{"formula": "Rb2Al2Se3S", "sg": "P1", "xc": "G0W0 with the Wannier-Mott model (from r2SCAN)", "lowest direct exciton energy (G0W0+BSE) [eV]": 4.57}
{"formula": "CuMn6AsTe5", "sg": "Amm2, No. 38", "xc": "r²SCAN", "maximum local magnetic moment [Bohr magnetons]": 4.28, "saturation magnetic polarisation Js [T]": 0.00, "energy gain of the FM state over the most stable alternative spin configuration [meV per magnetic atom]": -161}